Calculated properties

otherwise hydrogen-covered germanium (110) surface, reaction Si2H5* → SiH* + SiH4(g) (elimination from an adsorbed fragment; the group's SiH3 leaves with one of its own H atoms) at two bonded surface atoms (Ge-Si2H5 and Ge-H), lateral cell area of 1.36 nm²; ωB97M-V//r2SCAN+rVV10 with a CCSD(T) cluster correction (remark: not checked against measurements); activation energy Ea 1.95 eV; reverse activation energy from the adsorbed products -0.02 eV; Ea,overall incl. desorption (largest energy increase from any state to a later one) 2.23 eV
C54-TiSi2(111) surface step SiH4(a) → SiH3(a) + H(a) (Si-terminated, 3.7 N(CH3)2/nm² preadsorbed), lateral cell area: 1.36 nm²; rev-vdW-DF2 (remark: not checked against measurements; an adsorbed state may be short-lived; it may split as it lands); ΔE_rxn (species adsorbed separately) -0.33 eV
the reaction SiF2I2* → SiFI2* + F* on Si-terminated hexagonal MoSi2(10-11); r2SCAN+rVV10//rev-vdW-DF2 (remark: not checked against measurements; an adsorbate has partly split); ΔE_rxn (species adsorbed separately) -0.67 eV
amorphous InGaZnO4 generated with a cooling rate of 3 K/ps, Ga atom (bonded to 5 O; 3.06 Å from the defect) at an O vacancy holding one H (charge -1; as H on metal; the missing O was bonded to 1 In, 1 Ga and 2 Zn; nearest metals Zn at 1.6 Å, Zn at 1.9 Å, Ga at 2.2 Å, In at 2.6 Å and Ga at 3.0 Å); HSE06 on r2SCAN geometries (remark: such values missed their lab check; a learned potential made the glass; metals trap two of the electrons, and in HSE06 such forms are almost never as stable as charge +1; the sign means little, as η is near 1); ⁷¹Ga NMR quadrupolar coupling parameter C_Q -8.4 MHz
decomposition step of surface-bound cyclic CCHCHCHCHCH to cyclic CCHCHCCHCH plus adsorbed H on W(110); r2SCAN+rVV10//rev-vdW-DF2 (remark: the same calculation in rev-vdW-DF2 missed its lab check); reaction barrier measured from the adsorbed reactant 0.86 eV
slab of Si(110) whose top-layer atoms are each capped with one H, etch step (*Si)SiF3 + HF(g) → *SiH + SiF4(g) (HF breaking the last Si-Si back bond; once the site has reacted with 2 HF), 1.25 nm² slab model; rev-vdW-DF2//r2SCAN+rVV10 (remark: r2SCAN+rVV10 missed its lab check on barriers); activation energy from the adsorbed state 1.56 eV; ETS (relative to separated reactants) 1.36 eV
reaction of WOF4 with HCl to form WOClF3 and HF in the gas phase; PBE0-D3(BJ)//ωB97X-D3(BJ) (remark: the same calculation in ωB97M-V missed its lab check on activation energies); enthalpic barrier at 298 K from infinitely separated reactants along the singlet reaction path 41.5 kJ mol⁻¹
SiO2 (amorphous, 4.1 surface OH per nm²), O atom (in a molecule with no bond to the surface; bonded to H and C; accepting an H bond from O, donating an H bond to O) of intact adsorbed iPrOH, adsorbed at a surface density of 0.69 × 10¹⁴ per cm²; PBEsol ΔSCF on r2SCAN+rVV10 geometries (remark: its lab check passed, but had no case like this; one small patch, and a learned potential made the glass; the surface is metastable, as it has a lower form); O 1s binding energy (referenced to the vacuum level of the adsorbate-free surface, calibrated to one measured line) 538.32 eV; O 1s BE shift from the substrate signal 0.15 eV
polar Pca2₁ phase of Hf0.5Zr0.5O2 with 12.5 cat.% La and compensating vacancies on 3.12% of O sites, (111) film with εxx = εyy = 0% in the film plane, one quasirandom Hf14Zr14La4O62 supercell, monodomain, index 1 for the long axis, index 3 for the polarization direction relative to fluorite; DFT (LDA) (remark: not checked against measurements; the polar phase is strongly distorted; functionals disagree widely); piezoelectric stress coefficient e33 -0.53 C/m²
bare Cu2O(111), ordered monolayer of the sulfonic acid C8H18O3S (R-SO3H → RSO3* + H*, R = octyl, H* on a surface anion), 4.84 molecules per nm², 3 per cell; rev-vdW-DF2 (remark: not checked against measurements; a non-stoichiometric surface may be more stable; not every molecule is bonded to the surface; protons moved, so the layer isn't quite the equation's product; includes a rearrangement of the surface); reaction energy per molecule relative to the uncoated surface and gas-phase molecules (negative = favorable) -2.16 eV; SAM formation energy per area vs the unfunctionalized surface and gas-phase precursor (favorable when negative) -10.4 eV/nm²
C (Fd-3m), Fe on C's site, neutral; HSE06 (partly with r2SCAN force constants) + T-matrix (remark: not checked against measurements; from a small supercell, whose images affect the defect strongly); resonant frequency of phonon–defect scattering 8.7 THz
rearranged, initially bare β-Ga2O3(010) with 0.7 O/nm² each replaced by 2 Cl, reaction O(surface) + Cl2(g) → 2 Cl(surface) + 1/2 O2(g), A = 1.37 nm² per surface cell; RPBE//r2SCAN+rVV10 (remark: not checked against measurements; a rebuilt layer, which a real surface needn't reach); mean energy change of the reaction on going from zero to this coverage -1.50 eV